Calculated properties

crystal, symmetry, case, method, remark, result, experiment
In2WO6, C2/m, -, PET-OMat-S (machine-learned potential), without LO-TO splitting, ω_max(Γ) 895 cm-1, -
rutile TiO2, -, -, DFT-LDA, -, theoretical min. direct gap 1.793 eV, smallest direct gap = 3.2 eV (rutile)
Ni4Sc8Dy3, Fm-3m, -, DFT (PBE), -, lattice parameter a 13.58 angstrom, -
In3Ni2Mn, P4/mmm, at 4.5 GPa, PBEsol+DMFT, -, maximum dynamically screened moment of a d shell in the paramagnetic state 3.026 μ_B; largest equal-time local magnetic moment of any d shell 3.277 μ_B, -
Pb2BaTe2Se, Immm, on the lattice of SrPb2Te2Se, GLLB-SC, -, theoretical min. direct gap 2.238 eV, -
C10H10Cl4N2Pt, C2/m, at 3 GPa, rev-vdW-DF2, -, theoretical min. direct gap 0.876 eV, -
ordered Sn0.75Si0.25O2, I-42m, -, HSE06 hybrid DFT, -, theoretical band-gap energy 3.10 eV, -
Cu2V3Ta, Pm, -, OFR2, -, theoretical band-gap energy 0.00 eV, -
Ga4AlNP4, P1, "-2.4% biaxial strain in the (001) plane, other dimensions held", r2SCAN meta-GGA, -, harmonic average of the effective mass of holes over crystal directions 0.398 mₑ; total energy per atom referenced to zero strain 17.13 meV/atom; mean biaxial stress (tension positive) -6.609 GPa, -
GaIr4Mn3, Pmmm, -1.6% biaxial strain in the (001) plane, DFT (PBEsol), doubtful, d_max from Ga to its first coordination shell 2.771 angstrom; (001) out-of-plane strain 1.495 %, -
AgMgRbTe2, I-4m2, -, r2SCAN meta-GGA, -, theoretical min. direct gap 2.059 eV, -
TaSb, P213, -, r²SCAN-L, -, theoretical band-gap energy 0.00 eV, -
Al3Cu2Co, P4/mmm, -, r2SCAN meta-GGA, -, density 5.963 g/cm3; mean NN distance 2.507 angstrom; lattice parameter a 2.914 angstrom; unit-cell parameter c 8.757 angstrom; mean distance d_avg of the 10 nearest atoms from the Co site 2.543 angstrom, -
Co3ZrV2, P4/mmm, -, PBEsol+SOC, -, electronic DOS in a window of about ±0.2 eV centered on the Fermi energy 1.031 states/eV per atom; largest local magnetic moment (spin contribution) 1.139 μ_B; max. abs. orbital moment on a single atom 0.035 μ_B, -
Zr4GaB, P4/mcc, at 2.5 GPa, optPBE-vdW, -, electronic DOS in a window of about ±0.4 eV centered on the Fermi energy 1.075 states/eV per atom, -
PbH4, C2/c, at 2 GPa, HSE06+D3(BJ), -, theoretical band-gap energy 4.40 eV, -
ordered AuIn0.5Ga0.5SeTe, C2, -, SevenNet-l3i5 (machine-learned potential), without LO-TO splitting, ω_max(Γ) 194 cm-1, -
PtPd3Co4, I4/mmm, -, DFT (PBEsol), -, density 12.23 g/cm3; mean NN distance 2.611 angstrom; lattice parameter a 3.725 angstrom; unit-cell parameter c 14.67 angstrom; mean distance d_avg of the 12 nearest atoms from the Co site 2.621 angstrom, -
ordered Ga0.6Al0.4P0.8Sb0.2, Imm2, +3% biaxial strain in the (001) plane, r2SCAN meta-GGA, -, theoretical min. direct gap 0.988 eV, -
AgMnSi, P4/nmm, -, rVV10, -, electronic DOS in a window of about ±0.2 eV centered on the Fermi energy 0.378 states/eV per atom; spin polarisation near the Fermi level -49.18 %; largest local magnetic moment (spin contribution) 2.130 μ_B, -
ZrCaSeO6, P312, -, DFT (PBEsol), -, V/N 12.8 Å^3/atom, -
Sn2CdPbS4, I4/mmm, -, r²SCANh, -, V/N 23.9 Å^3/atom, -
MgCrCo2B4, Pmmm, -, SevenNet-0 (machine-learned potential), -, bulk modulus B 240 GPa, -
C4H12P10S8, P-1, -, r²SCAN+D3(BJ), -, electron band mass 1.48 mₑ, -